Within DFT (PBEsol), BrCs2F5KMo (I4mm) (-3% biaxial strain in the (001) plane) is found to have a volume of 23.6 Å³/atom.
Within hybrid DFT (HSE06), GaO8V2Y (I-4) (on the lattice of YScV2O8) is found to have a theoretical band gap of 3.23 eV.
AlB (R-3m) was studied in DFT (PBEsol), where its density of states within about 0.2 eV of the Fermi level equals 0.195 states/eV per atom, its mean Fermi velocity equals 12.90 10⁵ m/s, its Drude plasma energy (mean over directions) equals 9.575 eV, its Drude plasma energy (in the basal plane) equals 9.764 eV, its Drude plasma energy (along c) equals 9.188 eV and its resistivity times mean free path, ρλ (mean over directions) equals 7.681 10⁻¹⁶ Ω m².
3R-indium(II) selenide was studied in rev-vdW-DF2, where its volume equals 29.9 Å³/atom.
Within DFT (r2SCAN), Hf2TaCN2 (I4mm) (on the lattice of Hf2ZrCN2) is found to have a density of states within about 0.2 eV of the Fermi level of 0.277 states/eV per atom, a Drude plasma energy (mean over directions) of 6.481 eV, a Drude plasma energy (in the basal plane) of 7.622 eV, a Drude plasma energy (along c) of 3.133 eV, a resistivity times mean free path, ρλ (mean over directions) of 9.876 10⁻¹⁶ Ω m² and a resistivity times mean free path, ρλ (in the basal plane) of 7.412 10⁻¹⁶ Ω m².
Within hybrid DFT (HSE06), NbW3 (Immm) (at 2 GPa) (remark: without LO-TO splitting) is found to have a top optical phonon of 273 cm-1.
TaNbMoRh (F-43m) was studied in MACE-MPA-0 (machine-learned potential) (remark: without LO-TO splitting), where its top optical phonon equals 209 cm-1.
zinc-blende MgSe (F-43m) (+2.4% biaxial strain in the (001) plane) was studied in PET-OMAD-S (machine-learned potential), where its mean lattice thermal conductivity at 300 K equals 15.29 W/(m K), its lattice thermal conductivity across the c axis at 300 K equals 15.60 W/(m K), its lattice thermal conductivity along the c axis at 300 K equals 14.67 W/(m K) and its mean lattice thermal conductivity at 300 K with a single isotope of each element equals 16.21 W/(m K).